Simulation summary

With r2SCAN+rVV10, we obtain for MgCdTe2 (space group P3m1) a d_NN(Mg–Te) of 2.79 Å and a d_NN(Cd–Te) of 2.82 Å.
With r2SCAN+rVV10, we obtain for the (101) facet of Cu2SnTe3 (space group Imm2, #44) (2 Cu termination above Sn and, on the other side, 2 Te termination above Te) an average surface formation energy of 0.41 J/m² and a mean tensile surface stress averaged over in-plane directions of 0.5 N/m.
With r2SCAN+rVV10, we obtain for a random solid solution of Bi1.722Au0.278Se3 (space group R-3m, #166) (remark: Its Au was calculated without spin, though such an ion may have a moment. In our three tests the state with spin was the lower, so these values may be a wrong state's) a volume per atom of 28.6 Å^3/atom.
With r2SCAN+rVV10 with HSE06 band edges, we obtain for a F-for-Te substitution in ordered MgTe0.5S0.5 (space group P3m1, #156) (growth conditions most conducive to defect formation) a defect formation energy at the valence band maximum (q = +1) of -0.92 eV and a defect formation energy at the valence band maximum (q = -1) of 3.43 eV.
Calculations on Al_i migration in MgO (space group Fm-3m, #225) (rock-salt, 3+ charge state) with r2SCAN yield an E_m (3D) of 1.20 eV.
Calculations on Si on P's site in RhSbP (space group P21/c) (in the growth that favours it most) with r2SCAN with HSE06 band edges yield a formation energy with the Fermi level at midgap of 0.72 eV.
Calculations on Ga on Si's site in zinc-blende SiGe (space group F-43m) (an ordered alloy) with HSE06 yield a total magnetization for charge state q = -1 of 0 Bohr magnetons.
With r2SCAN, we obtain for the (001) facet of Nb2MoRh (space group P4/mmm, #123) (a half layer of Rh termination above Nb) a surface relaxation Δz of the outer Rh atoms (relative to the slab center, outward positive) of -0.27 Å.
Calculations on the (10-12) facet of hexagonal BaTiO3 (space group P63/mmc, #194) (2 O termination above a half layer of Ba4O4, Ti and O, from the bulk band edges) with HSE06 yield an electron affinity χ of 2.78 eV. As measured, BaTiO3 (phase not stated) has an electron affinity of 3.82 eV (conduction band minimum relative to vacuum).
Calculations on interstitial Li in ZrF4 (space group P21/c) (in the growth that favours it most) with r2SCAN with HSE06 band edges (remark: further charges may be stable) yield a defect formation energy at the valence band maximum (q = +1) of -6.59 eV and a defect formation energy at the valence band maximum (q = 0) of -0.07 eV.
Calculations on a vacant Sr site in SrTiO3 (space group R-3c, #167) (growth conditions most conducive to defect formation) with r2SCAN with HSE06 band edges (remark: further charges may be stable; By its imaginary polar vibration the perfect crystal would distort at 0 K, and these numbers are for the undistorted form) yield a defect formation energy at the valence band maximum (q = +2) of 2.53 eV, a defect formation energy at the valence band maximum (q = +1) of 3.10 eV, a defect formation energy at the valence band maximum (q = 0) of 3.90 eV and a defect formation energy at the valence band maximum (q = -2) of 4.61 eV.
With r2SCAN+rVV10, we obtain for AsTeS2 (space group P1, #1) an energy of exfoliation of 15.5 meV Å⁻², an exfoliation energy E_exf of 77 meV/atom and a vacuum potential jump across the isolated layer of 0.01 eV.
Calculations on the (100) facet of CsLaP4O12 (space group P21, #4) (O termination above a half layer of O and PO) with r2SCAN yield a surface formation energy of 0.48 J/m².
With r2SCAN+rVV10 with HSE06 band edges, we obtain for S on the W site in ordered W0.5Mo0.5S2 (space group Cmm2, #35) a ZPL of the conduction-band-to-defect transition (initial charge state 0) of 0.78 eV, a reorganization energy for electron capture by the q = 0 defect of 0.04 eV, a photoluminescence peak energy for radiative recombination of a conduction-band electron with the defect in charge state 0 of 0.75 eV and an emission linewidth at room temperature for electron capture by the 0 charge state of 0.10 eV.
Calculations on the (100) facet of BaNd2CoO5 (space group Immm, #71) (BaNd2CoO5 termination above BaNd2CoO5, from the bulk band edges) with r2SCAN+U (remark: 4f levels left out) yield an electron affinity χ of 1.22 eV.
With r2SCAN, we obtain for SnVO2 (space group R-3m, #166) a volume per atom of 13.5 Å^3/atom.